InSb3S6 (space group Cmc2_1) by r2SCAN+rVV10 -> valence-band density-of-states effective mass 6.6 m₀, valence-band effective DOS at 300 K 4.2e+20 cm^-3, energy separation ΔE to the next valence band 0.00 eV
La2I5 (space group P2_1/m) by r2SCAN+rVV10 -> valence-band density-of-states effective mass 8.1 m₀, valence-band effective DOS at 300 K 5.8e+20 cm^-3, energy separation to the next valence band of the same spin 0.00 eV
Mo2MnO8 (space group P-1) by r2SCAN+U+rVV10 -> valence-band density-of-states effective mass 4.7 m₀, valence-band effective DOS at 300 K 2.6e+20 cm^-3, energy separation to the next valence band of the same spin 0.13 eV
V2SrO2F8 (space group C2/m) by r2SCAN+rVV10 -> valence-band density-of-states effective mass 11 m₀, valence-band effective DOS at 300 K 9.6e+20 cm^-3, energy separation ΔE to the next valence band 0.00 eV
WO2IBr (space group Cc) by r2SCAN+rVV10 -> valence-band density-of-states effective mass 3.0 m₀, valence-band effective DOS at 300 K 1.3e+20 cm^-3, energy separation ΔE to the next valence band 0.04 eV
Ag2AsCl5 (space group P1) by r2SCAN+rVV10 -> valence-band density-of-states effective mass 2.5 m₀, valence-band effective DOS at 300 K 1e+20 cm^-3, energy separation ΔE to the next valence band 1.08 eV
C4H12N2O13Si6 (space group C2/c) by r2SCAN+rVV10 -> valence-band density-of-states effective mass 11 m₀, valence-band effective DOS at 300 K 9.5e+20 cm^-3, energy separation ΔE to the next valence band 0.00 eV
TbSeI (space group Pmmn) by r2SCAN+rVV10 -> valence-band density-of-states effective mass 1.6 m₀, valence-band effective DOS at 300 K 5.2e+19 cm^-3, energy separation ΔE to the next valence band 0.00 eV